interstitial C at the asymmetric 52.2° grain boundary (3 -4 0)/(2 -11 10) (Σ75) in fcc Rh, site ranked 3 of 141 from the most stable by a learned potential, 0.92 solute atoms per nm² by RPBE (remark: not checked against measurements) => E_seg relative to the most stable site in bulk Rh (negative if bound) -0.60 eV